compound, case, functional, remark, transition level below conduction band (0/-2) [eV]
interstitial O in amorphous InGaZnO4 (cooled at 270 K/ps), "at a site where it rests at charge 0 as a peroxide ion, with O bonded to Zn at 2.00 Å, In at 2.07 Å, Ga at 2.30 Å, and O bonded to Ga at 1.95 Å, In at 2.31 Å, In at 2.56 Å", DFT-HSE06, "a learned potential made the glass; not checked against measurements, and a related check on crystals missed; the RPA puts such levels lower in energy; one site in one model; includes a lasting rearrangement of the glass", 1.03